Simulation summary

| Formula | Space group | Functional | Lattice constant a [Å] | Lattice constant b [Å] | Lattice constant c [Å] |
|---|---|---|---|---|---|
| In2La2BaSe7 | No. 55 | DFT-HSE06 | 12.185 | 13.008 | 4.213 |